Within harmonic transition-state theory on rev-vdW-DF2, the CH₃OH + I → CH₃O + HI reaction with all species adsorbed on Mo(111) (remark: this method missed its lab check on barriers) is found to have a log10 of the forward rate constant in s⁻¹ (200 °C, per site at unit coverages) of 0.5, a log10 of the forward rate constant in s⁻¹ (300 °C, per site at unit coverages) of 2.7, a log10 of the forward rate constant in s⁻¹ (400 °C, per site at unit coverages) of 4.3 and a log10 of the backward rate constant in s⁻¹ (300 °C, per site at unit coverages) of 13.1.
the reaction Rh(acac)(cod)* → Rh(cyclo[CH2CH2CHCHCH2CHCHCH])(acac)* + H* on Rh(211) (acac: acetylacetonate, cod: 1,5-cyclooctadiene) was studied in harmonic transition-state theory on rev-vdW-DF2 (remark: this method missed its lab check on barriers), where its log10 of the forward rate constant in s⁻¹ (200 °C) equals 10.0, its log10 of the forward rate constant in s⁻¹ (300 °C) equals 10.5 and its log10 of the forward rate constant in s⁻¹ (400 °C) equals 10.9.
the reaction AlH3(N(CH3)3)* → AlH3* + N(CH3)3* on Ir(111) precovered with 3.1 acac per nm² (1.61 nm² cell, acac: acetylacetonate) was studied in harmonic transition-state theory on rev-vdW-DF2 (remark: this method missed its lab check on clean surfaces' barriers; a bond is so stretched that an adsorbate may be little more than its pieces; the layer rearranges into a higher form than its reference, and a lower one may exist; an adsorbed state may be short-lived; it may split as it lands; the layer has a lower arrangement that the search missed; the barrier may be far too high, as the path may not begin at the reactant's lowest pose; the search may have missed a lower arrangement of the layer; only an estimate, as no saddle converged; may be too fast, as any rise to the separated fragments isn't counted), where its log10 of the forward rate constant in s⁻¹ (200 °C) equals -1.5, its log10 of the forward rate constant in s⁻¹ (300 °C) equals 1.3 and its log10 of the forward rate constant in s⁻¹ (400 °C) equals 3.3.
the reaction Ru(cod)(CO)3* → Ru(cyclo[CCH2CH2CHCHCH2CH2CH])(CO)3* + H* on Ru(0001) precovered with 10.1 H per nm² (1.59 nm² cell, cod: 1,5-cyclooctadiene) was studied in harmonic transition-state theory on optB88-vdW//rev-vdW-DF2 (remark: the same calculation in rev-vdW-DF2 missed its lab check on clean surfaces' barriers; a bond is so stretched that an adsorbate may be little more than its pieces; a ligand is bound by another atom than usual; the barrier may be far too high, as the path may not begin at the reactant's lowest pose; the search may have missed a lower arrangement of the layer; only an estimate, as no saddle converged; may be too fast, as any rise to the separated fragments isn't counted), where its log10 of the forward rate constant in s⁻¹ (200 °C) equals 9.0, its log10 of the forward rate constant in s⁻¹ (300 °C) equals 9.7 and its log10 of the forward rate constant in s⁻¹ (400 °C) equals 10.2.